{"compound": "orthorhombic InAlN2", "space_group": "Pmc21", "system": "aluminum-on-indium antisite, reservoirs: phases into which the host would decompose", "method": "r²SCAN with HSE06 band edges", "charge-state 0 formation energy (E_F at the VB maximum) [eV]": 0.25}